Calculations on NaZnMoO₄(OH) (space group Pnma, no. 62) with DFT-r2SCAN yield a mean Bader basin volume (Na) of 9.1 Å³, a mean Bader basin volume (Zn) of 9.0 Å³, a mean Bader basin volume (Mo) of 11.0 Å³, a mean Bader basin volume (O) of 16.0 Å³ and a mean Bader basin volume (H) of 1.7 Å³.

With DFT-r2SCAN, we obtain for Y₆PtSe₃S₂ (space group C2/m, no. 12) a mean Bader basin volume (Y) of 15.6 Å³, a mean Bader basin volume (Pt) of 35.0 Å³, a mean Bader basin volume (Se) of 31.8 Å³ and a mean Bader basin volume (S) of 27.9 Å³.

Calculations on Ca2Cu3O4Br2 (space group I4/mmm) with r2SCAN+U yield a mean Bader basin volume (Ca) of 13.1 Å³, a mean Bader basin volume (Cu) of 11.3 Å³, a mean Bader basin volume (O) of 12.8 Å³ and a mean Bader basin volume (Br) of 36.8 Å³.

Calculations on FeCo3Pt (space group P21/m) with DFT-r2SCAN yield a mean Bader basin volume (Fe) of 10.4 Å³, a mean Bader basin volume (Co) of 10.9 Å³ and a mean Bader basin volume (Pt) of 17.4 Å³.

With DFT-r2SCAN, we obtain for SrPd₄Sn₄ (space group I4/m, no. 87) a mean Bader basin volume (Sr) of 24.0 Å³, a mean Bader basin volume (Pd) of 25.1 Å³ and a mean Bader basin volume (Sn) of 22.3 Å³.

Calculations on FePd₂Ag (space group R3m, no. 160) with DFT-r2SCAN yield a mean Bader basin volume (Fe) of 11.5 Å³, a mean Bader basin volume (Pd) of 16.2 Å³ and a mean Bader basin volume (Ag) of 15.8 Å³.

With DFT-r2SCAN, we obtain for NaBaCrH₆ (space group F4̄3m, no. 216) a mean Bader basin volume (Na) of 10.5 Å³, a mean Bader basin volume (Ba) of 26.0 Å³, a mean Bader basin volume (Cr) of 10.9 Å³ and a mean Bader basin volume (H) of 11.9 Å³.

Calculations on Hf₂Ni₃As₃ (space group Pnma, no. 62) with DFT-r2SCAN yield a mean Bader basin volume (Hf) of 13.7 Å³, a mean Bader basin volume (Ni) of 11.9 Å³ and a mean Bader basin volume (As) of 19.2 Å³.

Calculations on SrCoGa₅ (space group P4/mmm, no. 123) with DFT-r2SCAN yield a mean Bader basin volume (Sr) of 16.5 Å³, a mean Bader basin volume (Co) of 14.8 Å³ and a mean Bader basin volume (Ga) of 19.6 Å³.

Calculations on MnSc₂TiO₆ (space group P2₁/c, no. 14) with r2SCAN+U yield a mean Bader basin volume (Mn) of 9.6 Å³, a mean Bader basin volume (Sc) of 8.7 Å³, a mean Bader basin volume (Ti) of 6.7 Å³ and a mean Bader basin volume (O) of 12.5 Å³.

Calculations on LaYAgIn (space group F4̄3m, no. 216) with DFT-r2SCAN yield a mean Bader basin volume (La) of 24.7 Å³, a mean Bader basin volume (Y) of 19.0 Å³, a mean Bader basin volume (Ag) of 30.4 Å³ and a mean Bader basin volume (In) of 36.8 Å³.

Calculations on Sc₆Mg₂CN (space group Fm3̄m, no. 225) with DFT-r2SCAN yield a mean Bader basin volume (Sc) of 14.8 Å³, a mean Bader basin volume (Mg) of 32.5 Å³, a mean Bader basin volume (C) of 19.8 Å³ and a mean Bader basin volume (N) of 16.3 Å³.

Calculations on Sr₃Pd₃In (space group Cmcm, no. 63) with DFT-r2SCAN yield a mean Bader basin volume (Sr) of 21.1 Å³, a mean Bader basin volume (Pd) of 31.0 Å³ and a mean Bader basin volume (In) of 29.1 Å³.

With DFT-r2SCAN, we obtain for Ca₃MoN₄ (space group Pnma, no. 62) a mean Bader basin volume (Ca) of 12.2 Å³, a mean Bader basin volume (Mo) of 11.7 Å³ and a mean Bader basin volume (N) of 16.6 Å³.

Calculations on KPbRhBr₆ (space group P3̄1c, no. 163) with r2SCAN+rVV10 yield a mean Bader basin volume (K) of 21.9 Å³, a mean Bader basin volume (Pb) of 26.4 Å³, a mean Bader basin volume (Rh) of 14.6 Å³ and a mean Bader basin volume (Br) of 38.0 Å³.

With r2SCAN+rVV10, we obtain for TaMo2Te2Se4 (space group P3m1) a mean Bader basin volume (Ta) of 15.7 Å³, a mean Bader basin volume (Mo) of 14.2 Å³, a mean Bader basin volume (Te) of 31.0 Å³ and a mean Bader basin volume (Se) of 25.8 Å³.

Calculations on Ba₃SmIr₂O₉ (space group P6₃/mmc, no. 194) with DFT-r2SCAN yield a mean Bader basin volume (Ba) of 23.1 Å³, a mean Bader basin volume (Sm) of 14.3 Å³, a mean Bader basin volume (Ir) of 11.2 Å³ and a mean Bader basin volume (O) of 13.1 Å³.

Calculations on Sm2ZrS5 (space group Pnma) with DFT-r2SCAN yield a mean Bader basin volume (Sm) of 17.1 Å³, a mean Bader basin volume (Zr) of 12.4 Å³ and a mean Bader basin volume (S) of 24.4 Å³.

With r2SCAN+rVV10, we obtain for SbF₅ (space group C2/c, no. 15) a mean Bader basin volume (Sb) of 8.5 Å³ and a mean Bader basin volume (F) of 14.9 Å³.

Calculations on Ba3CaFe2O9 (space group P63/mmc) with r2SCAN+U yield a mean Bader basin volume (Ba) of 22.5 Å³, a mean Bader basin volume (Ca) of 10.5 Å³, a mean Bader basin volume (Fe) of 6.2 Å³ and a mean Bader basin volume (O) of 12.9 Å³.

With DFT-r2SCAN, we obtain for Mg9Ge5 (space group R-3) a mean Bader basin volume (Mg) of 7.2 Å³ and a mean Bader basin volume (Ge) of 43.0 Å³.

Calculations on Ca₃NiZn (space group C2/m, no. 12) with DFT-r2SCAN yield a mean Bader basin volume (Ca) of 17.6 Å³, a mean Bader basin volume (Ni) of 37.7 Å³ and a mean Bader basin volume (Zn) of 42.0 Å³.

With DFT-r2SCAN, we obtain for Na₃HfV₂Se₆ (space group C2/m, no. 12) a mean Bader basin volume (Na) of 9.3 Å³, a mean Bader basin volume (Hf) of 13.1 Å³, a mean Bader basin volume (V) of 11.5 Å³ and a mean Bader basin volume (Se) of 32.7 Å³.

With DFT-r2SCAN, we obtain for PtInGe (space group R3̄m, no. 166) a mean Bader basin volume (Pt) of 23.6 Å³, a mean Bader basin volume (In) of 19.2 Å³ and a mean Bader basin volume (Ge) of 17.0 Å³.

Calculations on ZrTiSnO₆ (space group P4₂nm, no. 102) with DFT-r2SCAN yield a mean Bader basin volume (Zr) of 10.0 Å³, a mean Bader basin volume (Ti) of 6.9 Å³, a mean Bader basin volume (Sn) of 9.9 Å³ and a mean Bader basin volume (O) of 13.2 Å³.

Calculations on Ba₂FeS₃ (space group Pnma, no. 62) with r2SCAN+rVV10 yield a mean Bader basin volume (Ba) of 26.3 Å³, a mean Bader basin volume (Fe) of 13.3 Å³ and a mean Bader basin volume (S) of 30.5 Å³.

With r2SCAN+rVV10, we obtain for InTi₄Se₈ (space group R3̄m, no. 166) a mean Bader basin volume (In) of 21.7 Å³, a mean Bader basin volume (Ti) of 9.8 Å³ and a mean Bader basin volume (Se) of 31.0 Å³.

Calculations on LiNiUSe₃ (space group P2₁/m, no. 11) with DFT-r2SCAN yield a mean Bader basin volume (Li) of 3.8 Å³, a mean Bader basin volume (Ni) of 12.3 Å³, a mean Bader basin volume (U) of 20.7 Å³ and a mean Bader basin volume (Se) of 30.4 Å³.

Calculations on La₂Y₂Ag (space group I4/mmm, no. 139) with DFT-r2SCAN yield a mean Bader basin volume (La) of 36.7 Å³, a mean Bader basin volume (Y) of 24.0 Å³ and a mean Bader basin volume (Ag) of 33.8 Å³.

Calculations on Li2Au2GaGe (space group P-6m2) with DFT-r2SCAN yield a mean Bader basin volume (Li) of 3.6 Å³, a mean Bader basin volume (Au) of 27.3 Å³, a mean Bader basin volume (Ga) of 17.0 Å³ and a mean Bader basin volume (Ge) of 19.1 Å³.

Calculations on C15H14N2O2 (space group Pc) with r2SCAN+rVV10 yield a mean Bader basin volume (C) of 9.4 Å³, a mean Bader basin volume (H) of 6.2 Å³, a mean Bader basin volume (O) of 17.4 Å³ and a mean Bader basin volume (N) of 14.7 Å³.

With DFT-r2SCAN, we obtain for Ba₅PdAg₂ (space group C2/c, no. 15) a mean Bader basin volume (Ba) of 38.9 Å³, a mean Bader basin volume (Pd) of 41.8 Å³ and a mean Bader basin volume (Ag) of 52.7 Å³.